DFT results

Ta4W (100) (I4/m), t_film = 10.9 Å by LDA -> electron work function 3.92 eV
tantalum diboride (100) (I4_1/amd), t_film = 9.5 Å by rVV10 -> electron work function 5.20 eV [expt.: TaB2 (P6/mmm): work function = 4.09 eV (298 K)]
Pd2Au8Ag (110) (C2/m), t_film = 7.8 Å by HISS -> electron work function 5.00 eV
Mg3La3PdAu2 (P-62m), (10-10) surface, 13.4 Å film by GGA-PBEsol -> electron work function 2.95 eV
HfNi2As2 (11-20) (P-3m1), t_film = 5.9 Å by HISS -> electron work function 4.76 eV
SrZn2 (10-10) (P6_3/mmc), t_film = 15.0 Å by r²SCAN -> electron work function 2.42 eV
Au2Zn2Al, (010)-oriented film, about 14 Å thick, orientation given in the ordered crystal's axes, with nickel in place of the outermost gold by r²SCAN (remark: doubtful: the cells may differ in a second way, such as a distortion that only some of them made, so their differences needn't come from the stated change) -> electron work function 4.55 eV
NiCu2Al2 (010) (Cm), t_film = 5.3 Å by HSE -> electron work function 4.38 eV